Calculated properties

formula, symmetry, functional, remark, bulk modulus [GPa]
SrGaAlS4, P4/nbm, DFT-HSE06, -, 36
WInO4 (tungsten indium oxide), Cmmm, vdW-DF-cx, -, 189
BaMn2PAs, I4mm, DFT-PBEsol, -, 88
Mg-Hf-Ir-Ga compound MgHfIrGa, F-43m, DFT-HSE06, -, 143
ScInAlN3, P3m1, PET-OMat-S (machine-learned potential), -, 192
Mg3CuZn2, P4/mmm, PET-MAD-S 1.6 (machine-learned potential), doubtful: it relaxed to a cell whose proportions differ from the given one's by over 8%, 62
CaZn2GaSi (calcium zinc gallium silicide), I4mm, DFT-PBEsol, -, 73
CdZr3N4, I4/mmm, DFT-PBEsol, -, 237
Ta-Ru-Cu compound TaRu2Cu, I-4m2, MACE-MPA-0 (machine-learned potential), -, 229
ordered Nb3Te0.5Se0.5, Pm-3, DFT-HSE06, -, 175
Hf5GeN8, R-3m, SevenNet-0 (machine-learned potential), -, 206
Bi4P2Se3, P-3m1, DFT (LDA), -, 55
AgMg2GaS4 (silver magnesium gallium sulfide), I-42m, SevenNet-0 (machine-learned potential), -, 54
Ca3MoO6 (calcium molybdenum oxide), C2/m, DFT-PBEsol, -, 125
CaTiNi2, P4/mmm, DFT-PBEsol, -, 92
Y2VPO8, I-4m2, PET-OMAD-S (machine-learned potential), -, 134